SrY2O4 in Cmcm, no spin / r2SCAN meta-GGA / formation energy: -3.59 eV atom⁻¹
NiCuCaTe3 in P3, no. 143 / r2SCAN meta-GGA / net magnetic moment μ: 0.00 Bohr magnetons per atom